Formula	Symmetry	Case	Theory	Remark	Result
AlF3 on the Al-terminated (110) surface of Al3Ti	-	-	rev-vdW-DF2	-	minimum adsorbate–surface Al–Ti distance 2.76 angstrom; shortest adsorbate-surface Al-Al bond length 2.82 angstrom; minimum adsorbate–surface F–Al distance 1.90 angstrom; length of the longest Al-F bond within the adsorbed species 1.84 angstrom
near-interfacial C-site Si in the SiO2/4H-SiC(11-20) system	-	on the 4H-SiC side, 3.7 Å from interface 2, site with 4 Si nearest neighbors	hybrid DFT (HSE06)	one site in one model; a metastable level; includes a wider rearrangement of the stack; not converged with the cell's size; this method missed its lab check; includes rebonding	fixed-geometry 0 → +1 level above the valence-band edge of 4H-SiC 0.05 eV; ionic relaxation energy in charge state +1 after a vertical transition from charge state 0 1.00 eV; total mass-weighted displacement, +1/0 16.4 amu^½ Å
the reaction Al(CH3CH(CH2)CH3)(Cp)* → Al(Cp)* + CH3CH(CH2)CH3* on Al/Rh-terminated RhAl(110)	-	-	rev-vdW-DF2	-	stretched Al-C bond length in the TS geometry (bond breaking) 2.58 angstrom; magnitude of the imaginary frequency at the transition state in the rigid-slab approximation 111 cm-1; Q_ads^TS (Bader, net) 0.32 e; ZPVE correction to the forward barrier height -0.04 eV
Mo	Im-3m	solute W on the (110) surface, (5 4 -1) vicinal slab, no reconstruction, steps ∥ [1-11], terraces 11.5 Å across, 1 W/8.1 Å of step, W-for-Mo substitution in the surface layer at the step foot	r2SCAN+rVV10 on rescaled PBEsol geometries	-	magnetic moment on the W atom 0.0 Bohr magnetons
clean Cu(111) surface	-	reaction HfCp(NMe2)3 → C11H22HfN3* + H* (by C-H scission; HfCp(NMe2)3 = (cyclopentadienyl)tris(dimethylamido)hafnium) at a full inhibitor layer of ethanol (bound by EtOH → C2H5O* + ½ H2; 4.7 per nm²), 1.48 nm² supercell, gas pressure 10 Pa	transition-state theory on rev-vdW-DF2//r2SCAN+rVV10	not checked against measurements; the inhibitors move aside, over an unknown barrier; with estimated vibrations	kB T² d ln k/dT for the reaction from the adsorbed state at 250 °C 1.13 eV; log10(k/s⁻¹) from the adsorbed state at 250 °C 1.8; log10 of the reactive uptake coefficient at 250 °C -14.3
B in place of Al at the 180° domain wall on (10-10) in wurtzite AlN	-	the zigzag inversion boundary IDB*, at -2% biaxial strain across the polar axis, charge 0, one defect per 92 Å² of wall, wall moving held flat	r2SCAN+rVV10	not checked against measurements	barrier to the wall stepping through the defect in the more favourable direction 3.441 eV; Ea for the wall step through the defect, harder direction 3.557 eV; overall activation energy for the domain wall to cross the defect, easier direction 4.048 eV; Ea for domain-wall motion past the defect (overall, hard direction) 4.048 eV; barrier to domain-wall motion in the defect-free reference, same wall area 3.814 eV
the reaction RhO(CH2CHCH2)* → Rh(CH2CHCH2)* + O* on Rh(211)	-	-	r2SCAN+rVV10//rev-vdW-DF2	this method puts whole depositions too far uphill; the slab's lower magnetic state isn't used	reaction energy with each species adsorbed separately -0.03 eV
low-density a-InGaZnO4 (ρ = 5.24 g/cm³)	-	O atom (bonded to 1 Ga and 2 Zn; 3.74 Å from the defect) at interstitial H (charge -1; as H on metal; nearest metals Zn at 1.7 Å, Zn at 1.8 Å, Zn at 3.5 Å, Ga at 3.6 Å and In at 3.7 Å)	LAK on r2SCAN geometries	such values missed their lab check; a learned potential made the glass; usually not the lowest form at this charge; includes a lasting rearrangement of the glass	nuclear quadrupole coupling constant C_Q of ¹⁷O 4.20 MHz